DFT results

α-cristobalite SiO2(101) with a single-silanol density of 4.9 nm⁻², band of the Si-O stretch of OH bonded to Si (mixed with the bend of OH bonded to Si; motion of the slab's own bonds; 5 modes per cell) at the reacting site before the step O-H* + Hf(OEt)4 → O-Hf(OEt)3* + EtOH, in-plane cell area of 1.6 nm² / DFT (PBEsol) (remark: such values missed their lab check in r2SCAN+rVV10) / intensity-weighted band center in the harmonic approximation: 905 cm⁻¹
bare Ru(0001), band of the Zn-C stretch of CH2 bonded to C and Zn (one mode per cell) at the reacting site before the step ZnEt* → Zn* + Et* (earlier: ZnEt2 dissociates at its bond to Et), 1.0 nm² cell / rev-vdW-DF2 (remark: such values missed their lab check in r2SCAN+rVV10) / band position (harmonic approximation): 494 cm⁻¹
a-Si3N4 with 4.3 NH2 sites/nm² and 4.3 NH sites/nm², band of the antisymmetric N-H stretch of hydrogen-bonded NH2 bonded to Si (one mode per cell) at the reacting site before the step N-H* + HfCl4 → N-HfCl3* + HCl, in-plane cell area of 1.2 nm² / DFT (PBEsol) (remark: such values missed their lab check in r2SCAN+rVV10; one small patch, and a learned potential made the glass) / band position (harmonic approximation): 3540 cm⁻¹
ferroelectric orthorhombic HfO2, N substituting for O neighboring Si substituting for Hf (NO–SiHf), charge +3, at a 3-fold site of O, C1 symmetry, local vibrational mode: the highest of 2 / RPBE at r2SCAN's lattice (remark: its lab check passed, but had no case like this) / harmonic wavenumber ν̃: 927 cm⁻¹
amorphous InGaZnO4 slab bearing 6.9 OH per square nanometer of surface, gain peak (mostly the O-H stretch of OH bonded to Ga) in the infrared difference spectrum (after less before, reacting groups only, field normal to the surface, 20 cm-1 line width) of the step O-AlCl2* + H2O → O-AlCl(OH)* + HCl (earlier: AlCl3 monomer binds at O-H and loses Cl as HCl), in-plane cell area of 1.2 nm² / r2SCAN+rVV10 (remark: such values missed their lab check in r2SCAN+rVV10; one small patch, and a learned potential made the glass; noisy force constants; the product may have lower forms) / band position (harmonic approximation): 3796 cm⁻¹
Si(100)-(2×1), with one H on each dimer atom, band of the C-C stretch of CH bonded to two C and Hf (mixed with the bend of CH bonded to two C and Hf; C-C stretch of CH3 bonded to C; the 3rd highest in wavenumber of 3 such; one mode per cell) at the reacting site after the step Si-H* + Hf(MeCp)2Me(OMe) → Si-Hf(MeCp)2(OMe)* + CH4, 1.2 nm² cell / DFT (PBEsol) (remark: the product may have lower forms) / band position (harmonic approximation): 1244 cm⁻¹
antiferrodistortive TiSrO3, O vacancy neighboring H in an interstitial position (V_O–H_i), charge +1, Cs but nearly C2v symmetry, local vibrational mode: the 3rd highest of 3, a bend or wag of H across its bonds to Ti and Ti / HSE06 at r2SCAN's lattice (remark: the perfect host has unstable modes in r2SCAN; the H fills the vacancy; may lie within the host's longitudinal optical band) / ω_harm (70-site cell, 1 k-point): 877 cm⁻¹
hexagonal La2O3 (P-3m1), Al on La's site next to interstitial H, charge +1, C1 but nearly Cs symmetry, local vibrational mode: the 6th highest of 7 / DFT (r2SCAN) (remark: its lab check passed, but had no case like this) / harmonic wavenumber ν̃: 628 cm⁻¹
clean Mo(110), band of the antisymmetric deformation of CH3 bonded to N (the lower in wavenumber of 2 such; 2 modes per cell) at the reacting site before the step NMe2* → NMe* + CH3* (earlier: NMe2 is adsorbed alone), in-plane cell area of 1.1 nm² / rev-vdW-DF2 (remark: such values missed their lab check in r2SCAN+rVV10) / intensity-weighted band center in the harmonic approximation: 1337 cm⁻¹
Ge(100)-(2×1), with one SH and one H on each dimer, and every SH on the same side of the row, band of the symmetric N-C stretch of CH3 bonded to N (3 modes per cell) at the reacting site after the step S-H* + Hf(NMe2)4 → S-Hf(NMe2)3* + HNMe2, 1.3 nm² cell / r2SCAN+rVV10 (remark: the product may have lower forms) / intensity-weighted band center in the harmonic approximation: 964 cm⁻¹ / harmonic wavenumber with deuterium substituted for hydrogen: 835 cm⁻¹
cubic BAs (F-43m), C substituting for As neighboring Si substituting for B (CAs–SiB), charge 0, C3v symmetry, local vibrational mode: the 2nd highest of 9, 2-fold degenerate / HSE06 at r2SCAN's lattice (remark: may lie within the host's longitudinal optical band) / ω_harm (64-site cell, 1 k-point): 794 cm⁻¹
wurtzite AlN (P63mc), Y on Al's site next to interstitial N, charge 0, Cs symmetry, local vibrational mode: the only one, mainly a stretch of N-N / RPBE at r2SCAN's lattice / harmonic wavenumber ν̃: 1305 cm⁻¹